{"compound": "BaIr6Ga12", "space_group": "R-3m", "method": "r2SCAN", "Ir–Ga nearest-neighbor distance [Å]": 2.50, "Ba–Ga nearest-neighbor distance [Å]": 3.34}
{"compound": "VF3", "space_group": "P21/c", "method": "r²SCAN+U shifted to the HSE06 gap", "photon energy hν at the 1 per micron onset of direct absorption [eV]": 3.24, "calculated optical absorption onset relative to E_g [eV]": 0.23, "photon energy hν at the 10 per micron onset of direct absorption [eV]": 3.53, "linear absorption coefficient (direct transitions, 589 nm) [per μm]": 0.00, "ideal solar cell efficiency for a 0.5 μm thick absorber with direct absorption only [%]": 2.4}
{"compound": "SrMg11", "space_group": "I41/amd", "method": "r2SCAN", "ħω_p [eV]": 3.38, "root-mean-square Fermi velocity [×10⁵ m/s]": 6.00, "figure of merit ρ_0λ [×10⁻¹⁶ Ω m²]": 28.1, "lowest free-carrier plasma energy [eV]": 3.14, "Drude plasma energy (maximum over directions) [eV]": 3.49, "ρλ along the most favorable axis [×10⁻¹⁶ Ω m²]": 26.4}
{"compound": "MgAu2Zn2Ga2", "space_group": "C2/m", "method": "r2SCAN", "ε″ (interband, 0.5 eV)": 38, "ε″ (interband, 0.75 eV)": 27, "ε″ (interband, 1 eV)": 20, "ε″ (interband, 1.25 eV)": 17, "ε″ (interband, 1.5 eV)": 18, "ε″ (interband, 2 eV)": 24}